PbHg2S2O6F8 [P-3]
functional: HSE06+D3
V/N: 15.4 Å³/atom

Ba2AgIn3 [Cm, monoclinic], neutral vacancy on the In sublattice
functional: r²SCAN
total magnetic moment change ΔM upon vacancy formation: 0.29 μ_B

CuNb3O8 [P21/m, monoclinic]
functional: r2SCAN+U+rVV10
ΔE_f: -2.59 eV atom⁻¹

Mg3HfBe2B26 [P-1, triclinic]
functional: r2SCAN+rVV10
V/N: 8.3 Å³/atom

Ti9In3O2 [C2/m, monoclinic], (0 0 1)-oriented surface
functional: RPBE
RPBE-calculated hydrogen adsorption energy ΔE_H*: -1.21 eV

KHf3N4 [P63/mmc]
functional: r2SCAN+rVV10
modulus of rigidity: 104 GPa
modulus of elasticity: 258 GPa

Ba2BiI [C2/c, monoclinic]
functional: HSE
calculated energy gap: 1.26 eV

chalcostibite CuSbS2
functional: the study of doping limits (r2SCAN+rVV10, against HSE06's band edges)
E_F − E_V at the p-type doping limit: -0.25 eV
depth of the n-type pinning level below the bottom of the conduction band: 0.63 eV

LiGeIrO4 [P4122, tetragonal], (1 0 0)-oriented surface
functional: r²SCAN
r²SCAN adsorption energy E_ads of molecularly adsorbed CH4: -0.15 eV

K2MgSnSe4 [I-42m]
functional: r2SCAN+rVV10
average surface energy of the equilibrium crystal shape: 0.42 J m⁻²
relative area of the most exposed facet family in the Wulff construction: 40 %
flatness of the equilibrium crystal shape: 1
particle elongation (Gibbs–Wulff construction): 2.07
Wulff shape sphericity Ψ: 0.88
formation energy of a 5 nm nanoparticle: -1.081 eV atom⁻¹

Cu2AuZn3 [Immm, orthorhombic]
functional: r²SCAN
D_calc: 10.61 g/cm^3
decomposition energy (negative if stable): 10 meV per atom
atomization energy per atom: 2.75 eV atom⁻¹
total DOS at the Fermi energy: 0.25 per eV per atom

Hf6PdAu [Pm-3, cubic]
functional: r²SCAN
modulus of rigidity: 48 GPa
modulus of elasticity: 128 GPa

La2ScAlO6 [P21/c, monoclinic]
functional: r²SCAN
D_calc: 6.13 g/cm^3
decomposition energy (negative if stable): 17 meV per atom
atomization energy per atom: 6.95 eV atom⁻¹

Cs8Zr3Ti12TaAsO35 [P1, triclinic]
functional: HSE
calculated energy gap: 2.44 eV

SrCa2PSI [P3m1]
functional: r2SCANh
calculated lowest direct bandgap: 2.42 eV
D_calc: 3.37 g/cm^3
decomposition energy (negative if stable): 69 meV per atom

orthorhombic La2Ti2O7 [Cmc21, orthorhombic]
functional: r2SCAN+U
bulk modulus K: 146 GPa

SrSi4O9 [P321, trigonal], (01-11)-oriented surface
functional: r²SCAN
remark: may be polar
surface energy per unit area: 1.40 J m⁻²

Na4YSb3Te8 [P4332]
functional: r²SCAN
V/N: 31.6 Å³/atom

RbKPbSnBr2Cl4 [P-1, triclinic], (1 0 1)-oriented surface
functional: r2SCAN+rVV10
surface energy per unit area: 0.25 J m⁻²

ordered Hg0.5Cd0.5Te0.5S0.5 [R3m, rhombohedral]
functional: r2SCAN+rVV10
D_calc: 6.60 g/cm^3
decomposition energy (negative if stable): 85 meV per atom
atomization energy per atom: 2.30 eV atom⁻¹
total DOS at the Fermi energy: 0.01 per eV per atom

MgScO(BO3) [Pnma, orthorhombic]
functional: HSE
calculated energy gap: 6.43 eV

Mn2GeSi4O12 [C2, monoclinic]
functional: r2SCAN+U+rVV10
bulk modulus K: 119 GPa

NbMnCo2 [Imm2, orthorhombic]
functional: r²SCAN
V/N: 13.3 Å³/atom

Mg6ZnAlSbTe7 [Pm, monoclinic]
functional: HSE
calculated energy gap: 2.64 eV

Ti3Zn2N2 [P-3m1], (01-13) surface
functional: r²SCAN
E_vac − E_F: 3.50 eV

ilmenite-type LiNbO3 [R-3], (0001) surface
functional: r²SCAN
E_vac − E_VBM: 7.01 eV

TaMnFeSi [F-43m]
functional: r²SCAN
D_calc: 10.92 g/cm^3
atomization energy per atom: 5.44 eV atom⁻¹

CaZn15S16 [Pm, monoclinic]
functional: r2SCANh
ΔE_f: -1.08 eV atom⁻¹

Sr2HfTaO6 [P21/c, monoclinic]
functional: r²SCAN
D_calc: 7.84 g/cm^3
decomposition energy (negative if stable): 63 meV per atom
atomization energy per atom: 6.86 eV atom⁻¹
total DOS at the Fermi energy: 0.22 per eV per atom

BaPdGa6 [P4/mmm, tetragonal], (1 1 2)-oriented surface
functional: r2SCAN+rVV10
surface energy per unit area: 1.12 J m⁻²

Na2HfCl6 [R-3, rhombohedral]
functional: HSE06+D3
calculated lowest direct bandgap: 5.54 eV
calculated band gap in the presence of spin-orbit coupling: 5.42 eV
D_calc: 3.26 g/cm^3
decomposition energy (negative if stable): 9 meV per atom

Mn3Ir3Pd2 [P4mm, tetragonal]
functional: r²SCAN
D_calc: 14.01 g/cm^3
atomization energy per atom: 5.27 eV atom⁻¹
total DOS at the Fermi energy: 0.626 per eV per atom